Simulation summary

Calculations on Co3Pt2Ni3 (P-4m2) (-2% biaxial strain in the (001) plane) with GGA-PBEsol yield a cell parameter a of 3.539 Å, a c of 7.335 Å, a calculated density of 13.43 g/cm³, a mean nearest-neighbor separation of 2.503 Å, a distance from cobalt to the closest atom in its first coordination shell of 2.503 Å and a distance from Co to its farthest first-shell neighbor of 2.554 Å.

Calculations on CoPtAl2 (P4/mmm) (+1% (001) biaxial strain) with optB86b-vdW yield a magnetic moment of 0.18 μB/atom.

Calculations on SnSiO4 (C2) (external pressure of 4.5 GPa) with GGA-PBE yield a distance from Si to its farthest first-shell neighbor of 1.641 Å and a ΔV/V_0 of -17.45 %.

With GGA-PBE, we obtain for Ga4AsSb3 (Cmmm) an E_f of 0.13 eV/atom.

With GGA-PBEsol, we obtain for InAlPAs (R3m) (+2% biaxial strain in the (10-10) plane) a V/N of 24.7 Å³ per atom.

With HSE06@PBE, we obtain for Li2GeWO6 (R-3) (+2.4% (10-10) biaxial strain) a theoretical band-gap energy of 4.01 eV.

Calculations on a two-dimensional crystal of ZnGeBr6 (with the lattice vectors of CdGeBr6) with r²SCAN yield an E_vac − E_CBM of 5.57 eV.

With PET-OMAD-S (machine-learned potential), we obtain for TiNb2N3 (P4/mmm) a V/N of 10.2 Å³ per atom.